First-principles data

1. Rh(NH₂)₃ → Rh(NH₂)₂ + NH₂ (gas phase): B2GP-PLYP-D3(BJ)//ωB97X-D3(BJ) (remark: not checked against measurements) bond dissociation energy at 0 K 3.05 eV
2. (111)-cut slab of r-phase (R3) HfO₂ with 5 cationic layers and vacuum on both sides, indexed on a 5.1 × 5.1 × 5.1 Å cell, at -1.5% biaxial strain, bare, faces named by its polarization as cut: r2SCAN+rVV10 (remark: not checked against measurements; the film left that phase as it relaxed, and what it became depends on the search) effective coordination number in cation layer 1 (counted from the polarization's positive face) 6.6, effective coordination number in cation layer 2 (counted from the polarization's positive face) 7.3, effective coordination number in cation layer 3 (counted from the polarization's positive face) 7.1, effective coordination number in cation layer 4 (counted from the polarization's positive face) 7.3, effective coordination number in cation layer 5 (counted from the polarization's positive face) 6.6